Computed values

- SrSiAs2, (110) film, about 10 Å thick (on the ordered crystal's own axes): HSE06 hybrid DFT ionization potential 4.6 eV
- ZrBrCl (No. 11), isolated sheet, 1 layer: rVV10 ionization potential 4.7 eV
- ZnS2C2O6F6 (No. 148), isolated sheet, 2 layers: MVS ionization potential 8.3 eV
- Pd2Se3 (No. 63), isolated sheet, 3 layers: rVV10 ionization potential 4.9 eV
- cesium manganese bromide (No. 194), (10-10) surface, 13.1 Å film: HSE06 hybrid DFT (remark: not the ground state) ionization potential 5.9 eV
- Mg2AgAlSe4 (I-42m), (100) surface, 5.9 Å film: HSEsol ionization potential 6.4 eV
- scandium oxyiodide, isolated sheet: r2SCAN+SOC ionization potential 5.9 eV
- MgZn2S3 (Cmc21), (100) surface, 5.8 Å film: PBEsol+U ionization potential 6.6 eV
- GaAlSb2 (No. 31), (100) surface, 4.3 Å film: LAK ionization potential 5.4 eV
- Pb3CdSeTe3 (No. 8), (010) surface, 8.8 Å film: HISS ionization potential 5.5 eV
- RbHgBr3 (C2/m), (001) surface, 10.2 Å film: HSE12s ionization potential 7.3 eV
- MgSbSe2I (C2/m), (100) surface, 19.8 Å film: r2SCAN meta-GGA ionization potential 5.6 eV